{"compound": "H-decorated Si dangling bond with one back bond each to Ge, O and Si near the interface of the HfO₂/SiO₂ stack with Si₀.₅Ge₀.₅(001) coherently strained to Si", "system": "0.4 Å into the Si0.5Ge0.5 from interface 4, the lower (001) face of Si0.5Ge0.5 against SiO2", "method": "HISS", "remark": "one site in one model; shallow levels aren't counted; a lower structure may be missing", "stable charge across the gap of Si0.5Ge0.5 [e]": 0.00}
{"compound": "a regular Si-Si bond near the interface of SiO2 on Si0.5Ge0.5(001) strained to Si", "system": "1.6 Å into the Si0.5Ge0.5 from interface 1, at a site bonded to 1 Ge + 1 O + 2 Si", "method": "HISS", "remark": "one site in one model; shallow levels aren't counted", "stable charge across the gap of Si0.5Ge0.5 [e]": 0.00}